First-principles data

Task: estimate the HSE06 result for Cs2NbI2Br4 [#139].
Answer: largest absolute integrated magnetization in any Nb atomic sphere 0.70 Bohr magnetons

Task: estimate the HSE06 result for Na6HfF12 (sodium hafnium fluoride) [#2].
Answer: largest absolute integrated magnetization in any F atomic sphere 0.48 Bohr magnetons